Simulation summary

According to PET-OMat-S (machine-learned potential), TiVNbN3 in P3m1, No. 156 has a formation energy of -1.23 eV atom⁻¹.